First-principles data

At the transition-state theory on rev-vdW-DF2//r²SCAN+rVV10 level, the reaction [C4H7O2]* + Ru(EtCp)2 → EtCp* + [C4H7O2]Ru(EtCp)* (Ru(EtCp)2 = bis(ethylcyclopentadienyl)ruthenium) at a full inhibitor layer of butanoic acid (bound by nPrCOOH → C4H7O2* + ½ H2; 6.1 per nm²) on bare Cu(111) (1.48 nm² cell, gas at 10 Pa) (remark: not checked against measurements; a surface atom is drawn up, over an unknown barrier; from a constrained structure, not a true saddle; with estimated vibrations) shows a log10(k/s⁻¹) from the adsorbed state at 250 °C of -56.1. According to transition-state theory on rev-vdW-DF2//r²SCAN+rVV10, the reaction [C6H5N]H* + HfCp(NMe2)3 → [C6H5N]Hf(C5H5)(NMe2)2* + HNMe2 (HfCp(NMe2)3 = (cyclopentadienyl)tris(dimethylamido)hafnium) at a full inhibitor layer of aniline (bound by aniline → C6H6N* + ½ H2; 2.7 per nm²) on W (110), bare (10 Pa gas pressure, 1.48 nm² cell) (remark: not checked against measurements; with estimated vibrations) has a log10(k/s⁻¹) from the adsorbed state at 250 °C of -6.8.